First-principles data

MACE-MPA-0 (machine-learned potential) predicts that Ga substituting for Pb in cubic Pb6SrY (Fm-3m) (1 out of 24) has a substitution energy of 0.11 eV.
HSE06 hybrid DFT predicts that TiSn2S6 (P-31m) has a calculated band gap of 0.93 eV.
GGA-PBEsol predicts that a neutral Si antisite on the Al site in half-Heusler AlLiSi (calculated in a cell of 48 atoms) has a calculated energy of the lowest unoccupied state relative to the highest occupied state of 0.000 eV.
MACE-MPA-0 (machine-learned potential) predicts that Se substituting for O (site 8 of 8) in triclinic O2Si (P1) (1 out of 40) has a substitution energy of 4.66 eV.
r2SCAN+rVV10 predicts that tetragonal Al4CuNiRu2 (I4mm) (remark: doubtful: it includes the strain energy of another functional's geometry) has an E_form of -0.62 eV atom⁻¹.
PBEsol+DMFT predicts that hexagonal B2LaNi8Zr (P6/mmm) has a largest persistent d-electron local moment in the paramagnet of 0.113 μ_B and a largest instantaneous d-electron local moment of 1.043 μ_B.
r2SCAN meta-GGA predicts that monoclinic AgCaGe2 (P21/m) has a separation of the closest pair of atoms of 2.445 Å.
TM gives HfCo2Ni2Ga3 (P-4m2) a cell volume per atom of 12.5 Å³ per atom.
optB88-vdW gives a (110) slab of cubic CuMgP (F-43m) (8.2 Å thick film) a VBM depth below vacuum of 3.69 eV.
HSE06 hybrid DFT gives Pd2Ga2Al (P-3m1) a N(E) within ~0.2 eV of E_F of 0.203 states/eV per atom.
rev-vdW-DF2 gives CuWS4 (C2/c) a N(E) within ~0.4 eV of E_F of 0.501 states/eV per atom.
r2SCAN meta-GGA gives cubic Mn13Si3 (Pm-3m) (remark: doubtful) a N(E) within ~0.4 eV of E_F of 0.583 states/eV per atom, a spin polarisation of the electronic states near the Fermi level of 96.14 % and a maximum local spin moment of 3.634 μ_B.